Simulation summary

Ba2Ag4Sn3Bi in P-4m2, neutral Bi-on-Ag antisite (site 2 of 3), 30-atom cell, from the pure elements by HSE (remark: doubtful: it includes the strain energy of another functional's geometry) => energy of formation -0.07 eV
In2Ga2SnO8 in C2/m, neutral O vacancy (next to 3 Ga and 1 In), 39-atom cell, from the pure elements by r²SCAN => energy of formation 4.30 eV
Zr₂Rh₂In in P4/mbm, neutral interstitial indium, 30-atom cell, from the pure elements by PET-OMAD-S (machine-learned potential) => energy of formation 2.50 eV
Cs₂LuAgBr₆ in Fm3̄m, neutral interstitial oxygen atom, 30-atom cell, from the pure elements by HSE (remark: doubtful: it includes the strain energy of another functional's geometry) => energy of formation 0.50 eV
Mn₂RuZnN in P4/mmm, neutral vacancy on the ruthenium sublattice, 40-atom cell, from the pure elements by HSE (remark: doubtful: it includes the strain energy of another functional's geometry) => energy of formation 0.12 eV
Ta4Mo3 in I4/mmm, neutral Ta vacancy (8-fold site), 35-atom cell, Mo-rich by GGA-PBEsol => energy of formation 4.65 eV
NbWSi₂C₄ in P3m1, neutral vacancy on the tungsten sublattice, 32-atom cell, from the pure elements by AM05 (remark: doubtful: it includes the strain energy of another functional's geometry) => energy of formation 2.49 eV
Ti₂ZrMoSe₈, neutral vacancy on the titanium sublattice in a sheet, 24-atom cell, from the pure elements by PET-OMat-S (machine-learned potential) => energy of formation 4.53 eV